Task: estimate the PBE+D3 result for Ga4TeSeS2 (P3m1, #156).
Answer: volume 24.9 Å³ per atom